perovskite YGaO3 (space group Pnma) by derived from HSE06, and from the study of self-trapping (r²SCAN, with the carrier's self-interaction removed), with any spin-orbit correction => calculated band gap, with any spin-orbit shift, less the depth of the self-trapped hole's level 4.03 eV
orthorhombic K2C2O4 (space group Pbam) by derived from HSE06, and from the study of self-trapping (r²SCAN+rVV10, with the carrier's self-interaction removed), with any spin-orbit correction => calculated band gap, with any spin-orbit shift, less the depth of the self-trapped hole's level 1.19 eV
orthorhombic Be2PN3 (space group Cmc2_1) by derived from HSE06, and from the study of self-trapping (r²SCAN, with the carrier's self-interaction removed), with any spin-orbit correction => calculated band gap, with any spin-orbit shift, less the depth of the self-trapped hole's level 4.96 eV
monoclinic GaNbO4 (space group C2/m) by derived from HSE06, and from the study of self-trapping (r²SCAN, with the carrier's self-interaction removed), with any spin-orbit correction => calculated band gap, with any spin-orbit shift, less the depth of the self-trapped hole's level 3.32 eV